| compound | case | theory | remark | result |
|---|---|---|---|---|
| H-covered Si(111) | reaction H* + H* → H2(g) (recombinative desorption) at two neighbouring top atoms (Si-H and Si-H), cell cross-section 1.15 nm² parallel to the surface | HSE06-D3(BJ)//r2SCAN+rVV10 | r2SCAN+rVV10 missed its lab check on barriers | activation barrier 2.41 eV; reverse activation barrier measured from the adsorbed final state 0.15 eV; overall activation energy, largest rise from any state to a later one, with desorption included 2.41 eV |
| bare wurtzite ZnO(10-10) | ligand transfer O* + Hacnac → O-H* + acnac* (acnac = 4-iminopent-2-en-2-olate), which hands acnac to a top Zn atom (originally bonded to 3 O), 1.34 nm² cell | rev-vdW-DF2//r2SCAN+rVV10 | not checked against measurements | activation barrier relative to the adsorbed state 0.23 eV; transition-state energy relative to the separated reactants -1.33 eV; barrier height for the reverse reaction 0.02 eV |
| β-Si3N4(10-10) with NH2 and NH coverages of 4.5 and 4.5 nm⁻² | etch step (*N)3Si(NH2) + HF(g) → (*N)3SiF + NH3(g) (HF replacing NH2), computational cell spanning 1.32 nm² in the surface plane | r2SCAN+rVV10 | this method missed its lab check on barriers; a higher saddle may lie on the way; the saddle covers only a later part of the step | activation barrier relative to the adsorbed reactants 1.08 eV; transition-state energy relative to the separated reactants 0.20 eV |
| clean Si0.5Ge0.5(001)-(2×1) surface of a layer commensurate with the silicon lattice (−2.0% in-plane strain) | reaction SiH3CH3(g) → SiH2CH3* + H* (dissociative adsorption) at the two atoms of one dimer (bare Ge and bare Ge), cell cross-section 2.36 nm² parallel to the surface | rev-vdW-DF2//r2SCAN+rVV10 | r2SCAN+rVV10 missed its lab check on barriers; one random arrangement of the alloy | activation barrier relative to the adsorbed state 0.68 eV; transition-state energy relative to the separated reactants 0.25 eV; reverse activation barrier Ea(rev) 1.50 eV; overall energy barrier (largest rise from any state to a later one) 0.68 eV |
| otherwise H-passivated 4H-SiC(0001) surface with bilayer-high steps | reaction SiCl3CH3(g) → SiCl2CH3* + Cl* (dissociative adsorption; SiCl2CH3 goes to the C atom and Cl to the Si atom) at an atom of a step's edge and the lower terrace's nearest (bare C and bare Si), cell cross-section 2.62 nm² parallel to the surface | HSE06-D3(BJ)//r2SCAN+rVV10 | r2SCAN+rVV10 missed its lab check on barriers | activation barrier relative to the adsorbed state 0.09 eV; transition-state energy relative to the separated reactants -0.78 eV; reverse activation barrier Ea(rev) 2.01 eV; overall energy barrier (largest rise from any state to a later one) 0.09 eV |
| amorphous SiO2 with 4.1 F per nm² | ligand transfer F* + AlCl(CH3)2 → CH3* + AlFCl(CH3), which hands CH3 to a top Si atom (originally bonded to 3 O and 1 F), 1.45 nm² cell | HSE06-D3(BJ)//r2SCAN+rVV10 | r2SCAN+rVV10 missed its lab check on barriers; a higher saddle may lie on the way; one patch of a glass that a learned potential made | activation barrier relative to the adsorbed state 1.30 eV; transition-state energy relative to the separated reactants 0.48 eV; reverse reaction barrier with the products still adsorbed 1.73 eV; overall energy barrier, desorption included (largest energy rise from any state to any later state) 1.30 eV |
| native oxide of molybdenum, modeled as amorphous MoO3 with 4.1 OH per nm² | reaction [C2H3O2]* + Hf(NMe2)4 → NMe2* + [C2H3O2]Hf(NMe2)3* (Hf(NMe2)4 = tetrakis(dimethylamido)hafnium) at a full inhibitor layer of acetic acid (bound by AcOH + OH* → C2H3O2* + H2O; 4.1 per nm²), less one molecule per cell,, cell footprint 1.46 nm² | rev-vdW-DF2//r2SCAN+rVV10 | not checked against measurements; from a constrained structure, not a true saddle; its electronic state is in doubt; one patch of a glass that a learned potential made; the reference layer relaxed to a lower form | activation energy from the adsorbed state 0.20 eV |
| Cl-terminated rutile TiO2(110) with terminal and bridging chlorine coverages of 2.6 and 2.6 nm⁻², respectively | etch step *TiCl2 + *O + HF(g) + HF(g) → *TiCl2-F + *O-H + HF(g) (HF splitting its H-F bond over TiCl2 and O, with a second HF as the proton's relay), site containing one Ti center with initial ligands O (1.83, 1.84, 1.96, 2.01 Å) and Cl (2.47, 2.50 Å), 1.15 nm² slab cell | rev-vdW-DF2//r2SCAN+rVV10 | not checked against measurements; a barrierless path may exist; a higher saddle may lie on the way; includes the strain of a crowded layer; sensitive to the slab's thickness; the barrier may be largely the molecule's release from another site; the saddle covers only a later part of the step | activation barrier relative to the adsorbed state 1.48 eV; transition-state energy relative to the separated reactants -0.11 eV |
| hydroxylated monoclinic HfO2(-111), with 2.3 terminal OH and 2.3 bridging OH per nm² | reaction Hf(NMe2)4 → Hf(NMe2)3* + NMe2* (with further changes of bonds; Hf(NMe2)4 = tetrakis(dimethylamido)hafnium), 1.31 nm² cell | HSE06-D3(BJ)//r2SCAN+rVV10 | r2SCAN+rVV10 missed its lab check on barriers | activation energy from the adsorbed state 0.80 eV; transition-state energy relative to the separated reactants -2.35 eV |
| clean InP(110) | reaction H2O(g) → OH* + H* (dissociative adsorption; OH goes to the In atom and H to the P atom) at two top atoms that surface each other across a trough (bare In and bare P), 1.47 nm² cell | rev-vdW-DF2//r2SCAN+rVV10 | r2SCAN+rVV10 missed its lab check on barriers | energy barrier relative to the adsorbed reactants 0.80 eV; transition-state energy relative to the separated reactants -0.05 eV; reverse activation barrier Ea,r 0.13 eV |
| bare TiN(100) | reaction Ru(dmbd)(CO)3 → Ru(dmbd)(CO)2* + CO* (Ru(dmbd)(CO)3 = tricarbonyl(2,3-dimethylbutadiene)ruthenium) at a full inhibitor layer of ethanol (bound by EtOH → C2H5O* + ½ H2; 6.7 per nm²), less one molecule per cell,, 1.78 nm² cell | r2SCAN+rVV10 | not checked against measurements; its electronic state is in doubt | activation energy from the adsorbed state 1.79 eV |
| hydroxylated m-ZrO2(-111) with 4.5 bridging OH/nm² | reaction O-H* + Mo(MeCp)(CO)2(NO) → O-Mo(CO)2(NO)* + MeCpH (Mo(MeCp)(CO)2(NO) = dicarbonyl(methylcyclopentadienyl)(nitrosyl)molybdenum), cell footprint 1.33 nm² | optB88-vdW//r2SCAN+rVV10 | r2SCAN+rVV10 missed its lab check on barriers | activation energy from the adsorbed state 0.98 eV; transition-state energy relative to the separated reactants -0.10 eV |